{"formula": "Ga4PAsSb2", "sg": "Amm2, orthorhombic", "xc": "HSE06", "lattice constant a [Å]": 4.135, "lattice constant b [Å]": 8.271, "lattice constant c [Å]": 11.73, "density [g/cm³]": 5.201, "mean distance to the nearest neighbour [Å]": 2.485, "shortest distance from Ga to its first shell of neighbours [Å]": 2.426}